According to DFT (r2SCAN), MnUSe<sub>3</sub> (space group Cmcm) has a centre of gravity of the occupied Se 4p states with respect to the top of the valence band of -2.91 eV. At the r2SCAN+rVV10 level, RbInSn2Cl6 (space group C2/c) shows a centre of gravity of the occupied Sn 5s states with respect to the top of the valence band of -4.80 eV, a number of electrons in occupied 5p states per Sn atom of 1.5, a number of electrons in occupied 3p states per Cl atom of 5.5 and a centre of gravity of the occupied Cl 3p states with respect to the top of the valence band of -2.61 eV. At the r2SCAN+rVV10 level, GaTa<sub>4</sub>Te<sub>6</sub>Se<sub>2</sub> (space group Imm2) shows a centre of gravity of the occupied Te 5s states with respect to the top of the valence band of -11.62 eV, a number of electrons in occupied 5p states per Te atom of 4.3, a centre of gravity of the occupied Te 5p states with respect to the top of the valence band of -3.18 eV, a number of electrons in occupied 4p states per Se atom of 4.3 and a centre of gravity of the occupied Se 4p states with respect to the top of the valence band of -3.71 eV. According to DFT (r2SCAN), Ba2CrNpS6 (space group C2/m) has a centre of gravity of the occupied Np 5f states with respect to the top of the valence band of -1.26 eV, a number of electrons in occupied 3p states per S atom of 4.8 and a centre of gravity of the occupied S 3p states with respect to the top of the valence band of -2.26 eV. According to DFT (r2SCAN), Cu<sub>2</sub>ZnSiSeS<sub>3</sub> (space group Cm) has a centre of gravity of the occupied Se 4p states with respect to the top of the valence band of -3.78 eV, a number of electrons in occupied 3p states per S atom of 4.9 and a centre of gravity of the occupied S 3p states with respect to the top of the valence band of -4.46 eV. According to r2SCAN+rVV10, RbBiHg<sub>2</sub>Br<sub>8</sub> (space group P-1) has a centre of gravity of the occupied Hg 5d states with respect to the top of the valence band of -5.79 eV, a number of electrons in occupied 4p states per Br atom of 5.5 and a centre of gravity of the occupied Br 4p states with respect to the top of the valence band of -1.55 eV. According to r2SCAN+rVV10, La<sub>3</sub>SeI<sub>7</sub> (space group P3m1) has a centre of gravity of the occupied I 5p states with respect to the top of the valence band of -1.21 eV. At the r2SCAN+rVV10 level, K3Ba2NpS6 (space group C2/m) shows a centre of gravity of the occupied Np 5f states with respect to the top of the valence band of -1.00 eV, a number of electrons in occupied 3p states per S atom of 5.0 and a centre of gravity of the occupied S 3p states with respect to the top of the valence band of -1.52 eV. At the r2SCAN+rVV10 level, Ba2SnTe2S2 (space group P21/m) shows a centre of gravity of the occupied Te 5s states with respect to the top of the valence band of -10.34 eV, a number of electrons in occupied 5p states per Te atom of 4.8, a centre of gravity of the occupied Te 5p states with respect to the top of the valence band of -1.62 eV, a number of electrons in occupied 3p states per S atom of 5.0 and a centre of gravity of the occupied S 3p states with respect to the top of the valence band of -2.42 eV. According to DFT (r2SCAN), cubic GaMo<sub>4</sub>S<sub>8</sub> has a centre of gravity of the occupied S 3p states with respect to the top of the valence band of -3.73 eV. At the r2SCAN+rVV10 level, Rb5SbS4Br2 (space group Amm2) shows a centre of gravity of the occupied S 3p states with respect to the top of the valence band of -1.07 eV, a number of electrons in occupied 4p states per Br atom of 5.8 and a centre of gravity of the occupied Br 4p states with respect to the top of the valence band of -1.51 eV. At the r2SCAN+rVV10 level, RbGdTe<sub>2</sub> (space group R-3m) shows a centre of gravity of the occupied Te 5s states with respect to the top of the valence band of -9.94 eV, a number of electrons in occupied 5p states per Te atom of 4.8 and a centre of gravity of the occupied Te 5p states with respect to the top of the valence band of -1.56 eV. At the r2SCAN+rVV10 level, Rb3Bi2InS6 (space group C2/m) shows a centre of gravity of the occupied In 5s states with respect to the top of the valence band of -5.64 eV, a number of electrons in occupied 5p states per In atom of 1.6, a number of electrons in occupied 3p states per S atom of 4.9 and a centre of gravity of the occupied S 3p states with respect to the top of the valence band of -1.76 eV. According to r2SCAN+rVV10, Rb2SrNpTe4 (space group P2/m) has a centre of gravity of the occupied Te 5s states with respect to the top of the valence band of -9.81 eV, a number of electrons in occupied 5p states per Te atom of 4.9 and a centre of gravity of the occupied Te 5p states with respect to the top of the valence band of -1.39 eV. According to r2SCAN+rVV10, ZnIn2Cl4 (space group P21) has a centre of gravity of the occupied Cl 3p states with respect to the top of the valence band of -2.70 eV. At the r2SCAN+rVV10 level, UH2I2Cl2 (space group C2/m) shows a centre of gravity of the occupied I 5p states with respect to the top of the valence band of -2.25 eV, a number of electrons in occupied 3p states per Cl atom of 5.2 and a centre of gravity of the occupied Cl 3p states with respect to the top of the valence band of -3.05 eV.